First-principles data

When WMoHf₂S₄Te₄ (space group Cm, monoclinic) is calculated with PET-OMAD-S (machine-learned potential) (remark: doubtful: it includes the strain energy of another functional's geometry), the energy of mixing from HfMoS2Te2 and HfWS2Te2 in the P3m1 structure is -1.545 meV/atom.